formula & space group & system & theory & remark & result & measured \\
\hline
Pm-3m KZnF3(100) on Fd-3m Si(100) & - & - & r2SCAN+rVV10 with HSE06 band edges & - & VBO (film − the substrate) -4.25 eV; CBO (film − the substrate) 1.01 eV & - \\
In$_{0.125}$Al$_{0.5}$Ga$_{0.375}$P/In$_{x}$Al$_{1-x}$P (x = 0.875) heterojunction, pseudomorphic on GaAs(001) & - & - & HSE06 + SOC & - & CBO (second layer − the first layer) 0.00111 eV; VBO (first layer − the second layer) -0.213 eV; calculated energy gap of the first layer 1.93 eV; calculated energy gap of the second layer 1.72 eV & - \\
hexagonal NbN(10-10)/hexagonal Ru(10-10) stack & - & - & r2SCAN+rVV10 & - & work of separation W$_{sep}$ 3.41 J m-2; shortest nearest-neighbour distance across the interface 2.06 angstrom; work function difference (film minus the substrate) 0.665 eV & - \\
Er2 Ga2 Mg1 & P4/mbm & (211)-oriented surface & r2SCAN meta-GGA & - & E$_{vac}$ − E$_{F}$ 3.71 eV & - \\
Pm-3n Nb3Ge(111) on P63mc InN(0001)A & - & - & r2SCAN+rVV10 & this method failed a lab check: work of separation & work of separation W$_{sep}$ 4.08 J m-2 & - \\
1L-Mo$_{x}$W$_{1-x}$S$_{2}$ (x = 0.5)/1L-PtS$_{2}$ & - & - & r2SCAN+rVV10 with HSE06 band edges & - & CBO (top layer − the bottom layer) 0.263 eV & - \\
La on Si(110) & - & - & r2SCAN with HSE06 band edges & - & electron barrier height 0.418 eV; hole barrier height 0.701 eV & La on Si: Schottky barrier for electrons = 0.4 eV (n-type), Schottky barrier for holes = 0.7 eV (p-type) \\
Ga4 Sc1 V2 & I4/mmm & - & r2SCAN meta-GGA & - & compression modulus 110 GPa & - \\
B6 Ni3 Y2 & Cmmm & - & r2SCAN meta-GGA & - & shear modulus μ 147 GPa; modulus of elasticity in tension 353 GPa & - \\
tetragonal CdAs$_{2}$(100) on cubic GaAs(111)B & - & - & r2SCAN+rVV10 with HSE06 band edges & - & VBO (film − the substrate) -0.385 eV; CBO (film − the substrate) -0.781 eV & - \\
PbSnO$_{3}$/K$_{x}$Na$_{1-x}$SbO$_{3}$ (x = 0.5) heterojunction, pseudomorphic on KTaO$_{3}$(001) & - & - & a dielectric-dependent hybrid + SOC & - & VBO (first layer − the second layer) 0.932 eV; calculated energy gap of the first layer 3.18 eV; calculated energy gap of the second layer 1.95 eV & - \\
β-AlIn$_{x}$Ga$_{1-x}$O$_{3}$ (x = 0.25)/β-Ga$_{2}$O$_{3}$ heterojunction, pseudomorphic on β-Ga$_{2}$O$_{3}$(−201) & - & - & a dielectric-dependent hybrid + SOC & this method failed a lab check: barrier for holes & VBO (first layer − the second layer) -0.0388 eV & - \\